First-principles data

* LiNiSn2 (P-3m1): PBEsol average volume per atom 19.8 Å³/atom
* Si4Ti3Zr (Pmmm, orthorhombic): PBEsol mass density 4.804 g/cm3, mean distance to the closest neighbouring atom 2.625 angstrom, lattice constant a 3.671 angstrom, unit-cell parameter b 4.281 angstrom, c lattice constant 7.635 angstrom, mean bond length between the Zr site and its 12 nearest neighbours 2.810 angstrom